First-principles data

Calculations on Cd on Al's site in V2AlC (P63/mmc) with RPBE on r2SCAN geometries (remark: not checked against measurements) yield a Cd impurity formation energy, referenced to bulk Cd and bulk Al of 1.25 eV.

Calculations on interstitial Br in HfN (Fm-3m) (most stable site, Br takes a site of N and pushes that atom out, Br next to 4 N and 6 Hf, host N displaced off the lattice sites, Br taken from Br2 gas) with PBEsol on rescaled r2SCAN geometries (remark: not checked against measurements; the small cell strains the interstitial, raising its energy) yield a heat of solution without zero-point correction of 10.00 eV and an E_sol incl. r2SCAN ZPE of 10.04 eV.

With rev-vdW-DF2 on r2SCAN+rVV10 geometries, we obtain for one NH3 molecule in borosilicate glass with four B to 15 Si (modelled as Si30B8O72) (at one cell's lowest site, centred 2.13 Å from the nearest atom of the undisturbed glass, closest contact N to B 1.66 Å) (remark: not checked against measurements; the glass is a bond-switching model) an energy of solution from the gas phase (negative if energetically favourable) of -0.99 eV.

Calculations on a Cu_{i} center in TaN (P-62m) with RPBE on r2SCAN geometries (remark: not checked against measurements; may not be converged with the cell's size; it pushes an atom of N off its site) yield a dissolution energy of Cu, referenced to bulk Cu of 6.72 eV.